DFT results

MoC (P-6m2, #187), dissolved Os, rich limits from the elemental reference phases or the onset of spontaneous vacancy formation, neglecting secondary compound phases by RPBE on r2SCAN geometries (remark: the same calculation in r2SCAN missed its lab check; this route is in doubt) => equilibrium activation energy Q for diffusion via C vacancies in the Mo-rich limit, measured from its lowest-energy site 9.14 eV, C-rich equilibrium activation enthalpy of diffusion via V_C, with its most stable site as the zero of energy 10.25 eV
TaC (Fm-3m, #225), dissolved Bi, rich limits from the elemental reference phases or the onset of spontaneous vacancy formation, neglecting secondary compound phases by RPBE on r2SCAN geometries (remark: the same calculation in r2SCAN missed its lab check; may not be converged with the cell's size; this route is in doubt) => equilibrium activation energy Q for diffusion via C vacancies in the Ta-rich limit, measured from its lowest-energy site 6.35 eV, C-rich equilibrium activation enthalpy of diffusion via V_C, with its most stable site as the zero of energy 7.60 eV